First-principles data

a mean-field microkinetic model on RPBE//rev-vdW-DF2 (worse than guessing on published processes) predicts that molybdenum deposition on a Mo(110) substrate by thermal ALD with sequential CpMo(NO)(CO)2 and CH3CH(CH3)OH exposures (doses: 10 Pa for 2 s then 100 Pa for 10 s, with 5 s purges) (remark: this model missed its lab check; the model has no sink for the precursor's carbon, so any that stays limits growth; no growth of Mo, with solid C favoured; that may be false, as this functional puts deposition too far uphill) has a net Mo deposition per ALD cycle at 100 °C of 0.00 atoms/nm², a net Mo deposition per ALD cycle at 200 °C of 0.00 atoms/nm², a net Mo deposition per ALD cycle at 300 °C of 0.00 atoms/nm² and a net Mo deposition per ALD cycle at 400 °C of 0.00 atoms/nm².